Pb2Ir2O5 (P4/mmm) by SCAN -> near-Fermi-level density of states (DOS, window half-width ≈ 0.2 eV) 0.466 states/eV per atom, spin polarisation of the electronic states near the Fermi level -48.03 %, highest spin magnetic moment among all atomic sites 0.723 μB
ordered CdSe0.8Te0.2 (C2/m) by GGA-PBEsol (remark: doubtful) -> near-Fermi-level density of states (DOS, window half-width ≈ 0.2 eV) 0.187 states/eV per atom
Ta2N3 (P-3m1) by r²SCAN -> near-Fermi-level density of states (DOS, window half-width ≈ 0.2 eV) 0.378 states/eV per atom
diniobium carbide (P-3m1), under 3 GPa pressure by GGA-PBEsol -> near-Fermi-level density of states (DOS, window half-width ≈ 0.2 eV) 0.479 states/eV per atom, average Fermi velocity 3.033 10⁵ m/s